Calculated properties

Calculations on Ga33O47 [Pm, monoclinic] (temperature: 800) with PET-MAD yield a difference between the highest and lowest coefficients of linear thermal expansion along the lattice axes over 300–800 K, from molecular dynamics with a universal machine-learning interatomic potential of 1.2 ppm/°C.